We ran HISS on an O vacancy near the interface of amorphous HfO2 on amorphous SiO2 (0.8 Å into the amorphous SiO2 from interface 1, total charge 0, reaction: the O vacancy + H2 → 2 H on its cations) (remark: one path at one site in one model; the bonds that change differ from those named; may include a change elsewhere in the stack; not checked against measurements) and found that its relative energy of the initial state (zero: separated neutral site and H2 gas molecule) is 0.08 eV, its ΔETS vs. neutral site + H2(g) is 2.94 eV and its energy of the reaction-path end point relative to the neutral site and H2 at infinite separation is 0.95 eV.
We ran RPBE on a regular Al-O bond near the interface of amorphous Al2O3 on amorphous InGaZn4O7 (1.3 Å into the amorphous Al2O3 from interface 2, total charge 0, reaction: Al-O + H2 → Al-H + H-O) (remark: one path at one site in one model; not checked against measurements) and found that its relative energy of the initial state (zero: separated neutral site and H2 gas molecule) is 1.04 eV and its energy of the reaction-path end point relative to the neutral site and H2 at infinite separation is 3.09 eV.
We ran HISS on regular Al–O bond near the interface between amorphous In3GaZn2O8 and amorphous Al2O3 on top of it (0.1 Å into the amorphous In3GaZn2O8 from interface 1, total charge 0, reaction: Al-O + H2 → Al-H + H-O) (remark: one path at one site in one model; not checked against measurements) and found that its relative energy of the initial state (zero: separated neutral site and H2 gas molecule) is 0.72 eV, its ΔETS vs. neutral site + H2(g) is 3.00 eV and its energy of the reaction-path end point relative to the neutral site and H2 at infinite separation is 2.04 eV.
We ran r2SCAN on regular Al–O bond near the interface between amorphous InGa3Zn2O8 and amorphous Al2O3 on top of it (1.9 Å into the amorphous Al2O3 from interface 1, total charge 0, reaction: Al-O + H2 → Al-H + H-O) (remark: one path at one site in one model; the bonds that change differ from those named; not checked against measurements) and found that its relative energy of the initial state (zero: separated neutral site and H2 gas molecule) is 1.65 eV and its ΔETS vs. neutral site + H2(g) is 2.52 eV.
We ran r2SCAN+rVV10 on oxygen vacancy near the a-SiO2/a-InGaZnO4 interface (2.2 Å into the amorphous InGaZnO4 from interface 2, total charge 0, reaction: the O vacancy + H2 → 2 H on its cations) (remark: one path at one site in one model; an end point may not be fully relaxed; not checked against measurements) and found that its relative energy of the initial state (zero: separated neutral site and H2 gas molecule) is 0.49 eV and its ΔETS vs. neutral site + H2(g) is 1.37 eV.
When oxygen vacancy near the a-HfO2/a-InGaZn4O7 interface (2.9 Å into the amorphous InGaZn4O7 from interface 2, total charge 0, reaction: the O vacancy + H2 → 2 H on its cations) is calculated with RPBE (remark: one path at one site in one model; the reactants have a lower arrangement; not checked against measurements), the relative energy of the initial state (zero: separated neutral site and H2 gas molecule) is 1.22 eV.
We ran r2SCAN+rVV10 on an O vacancy near the interfaces of HfO2 over SiO2 on Si(001) (2.1 Å into the amorphous SiO2 from interface 3, the second interface of SiO2 with HfO2, total charge 0, reaction: Si-Si + H2 → Si-H + H-Si) (remark: one path at one site in one model; not checked against measurements) and found that its relative energy of the initial state (zero: separated neutral site and H2 gas molecule) is -0.28 eV, its ΔETS vs. neutral site + H2(g) is 1.27 eV and its energy of the reaction-path end point relative to the neutral site and H2 at infinite separation is -2.09 eV.
When an O vacancy near the interface of SiO2 on the (0001) and (000-1) faces of 4H-SiC (0.4 Å into the amorphous SiO2 from interface 2, the C face, (000-1), of 4H-SiC against SiO2, total charge 0, reaction: Si-C + H2 → Si-H + H-C) is calculated with r2SCAN+rVV10 (remark: one path at one site in one model; not checked against measurements), the relative energy of the initial state (zero: separated neutral site and H2 gas molecule) is 0.58 eV, the ΔETS vs. neutral site + H2(g) is 1.37 eV and the energy of the reaction-path end point relative to the neutral site and H2 at infinite separation is -1.31 eV.
We ran HISS on V_O defect in the interface region of Al2O3 on GaN(0001) (4.8 Å into the amorphous Al2O3 from interface 1, the Ga face, (0001), of GaN against Al2O3, total charge 0, reaction: the O vacancy + H2 → 2 H on its cations) (remark: one path at one site in one model; not checked against measurements) and found that its relative energy of the initial state (zero: separated neutral site and H2 gas molecule) is 1.07 eV, its ΔETS vs. neutral site + H2(g) is 2.18 eV and its energy of the reaction-path end point relative to the neutral site and H2 at infinite separation is -0.20 eV.
We ran HISS on oxygen vacancy near the a-HfO2/a-Al2O3 interface (0.9 Å into the amorphous Al2O3 from interface 1, total charge 0, reaction: the O vacancy + H2 → 2 H on its cations) (remark: one path at one site in one model; not checked against measurements) and found that its relative energy of the initial state (zero: separated neutral site and H2 gas molecule) is 0.69 eV and its ΔETS vs. neutral site + H2(g) is 0.99 eV.
We ran r2SCAN on oxygen vacancy near the a-HfO2/a-In2O3 interface (1.0 Å into the amorphous HfO2 from interface 1, total charge 0, reaction: the O vacancy + H2 → 2 H on its cations) (remark: one path at one site in one model; an end point may not be fully relaxed; may include a change elsewhere in the stack; not checked against measurements) and found that its relative energy of the initial state (zero: separated neutral site and H2 gas molecule) is 1.05 eV.